[r²SCAN] cubic diamond (C), lithium at an interstitial site, charge -1: on-site force constant of Li along the softest direction = 18.5 eV/Å², intermediate principal on-site spring constant k_mid of lithium = 20.5 eV/Å², on-site IFC of Li (stiffest axis) = 37.2 eV/Å²